Calculated properties

We ran DFT (PBEsol) on a neutral Al_Ir center in Ir2Al3 [P-3m1, #164] (Al-rich case, periodic cell with 45 atoms) and found that its formation energy is -1.19 eV.
We ran HSE06 hybrid DFT on a neutral Se_S center (site 2 of 4) in ordered ZnS0.5Se0.5 [Cm, #8] (calculated in a cell of 32 atoms) and found that its theoretical widest gap near the Fermi level is 2.699 eV and its theoretical gap between filled and empty levels is 2.699 eV.